Calculated properties

Calculations on electrons in HgZnTe2 (P-4m2) with HSE06+SOC yield a Seebeck coefficient S at room temperature and doping concentration 1e+18 cm⁻³ of -155 uV/K and a Seebeck coefficient S at room temperature and doping concentration 1e+19 cm⁻³ of -48 uV/K.